Within r²SCAN, an O atom (bonded to 2 In and 2 Zn; 3.88 Å from the defect) at interstitial H (charge -1; as a hydroxyl; nearest metals Zn at 2.7 Å, In at 2.7 Å, Ga at 3.0 Å, Ga at 3.1 Å and In at 3.2 Å) in low-density a-InGaZnO4 (ρ = 5.24 g/cm³) (remark: not checked against measurements; a learned potential made the glass; metals trap two of the electrons, and in HSE06 such forms are almost never as stable as charge +1; includes a lasting rearrangement of the glass; without the cell's charged background, about 0.2 eV higher per unit of positive charge; with the core hole its sign may differ) is found to have a ΔEB(O 1s, initial state) with respect to the pristine-film O average of 0.05 eV and an initial-state contribution to the O 1s binding energy shift, referenced to the same atom with no defect present of 0.11 eV.